Computed values

crystal & symmetry & theory & size of the spin moment per iron atom with spin-orbit interaction included [μB] \\
\hline
FePtBr6 & C2/c & r2SCAN+U+rVV10 & 3.63 \\